DFT results

compound  system  theory  remark  molecular adsorption energy (negative if bound) [eV]
amorphous SiO2 with 4.1 OH per nm²  (cyclopentadienyl)tris(dimethylamido)hafnium adsorbed on a full inhibitor layer of 2,2,6,6-tetramethyl-3,5-heptanedione (enol) (bound by Hthd + OH* → C11H19O2* + H2O; 1.4 per nm²), 1.45 nm² cell  ωB97M-V//r²SCAN+rVV10  not checked against measurements; one patch of a glass that a learned potential made; the reference layer relaxed to a lower form; the slab has a lower form  -1.07